DFT results

LiSbTe2 in R-3m, temperature: 600, carriers: holes, doping: 19 | DFT (r2SCAN) | deformation potential constant for holes: 2.3 eV | ε∞ (AMSET input): 17.3
sodium magnesium fluoride in Cmcm | DFT (r2SCAN) | density: 3.18 g/cm^3 | ΔE vs. competing phases: 28 meV atom⁻¹ | E_coh: 4.57 eV atom⁻¹; vs experiment: NaMgF3 (orthorhombic perovskite (neighborite), Pnma): density = 3.06 g/cm³
ordered Mg0.5Zn0.5Te0.25Se0.75 in Amm2 | hybrid DFT (HSE06) | computed min. direct gap: 2.17 eV
LuY2BeB5 in Amm2 | DFT (r2SCAN) | atomic volume: 12.5 Å3/atom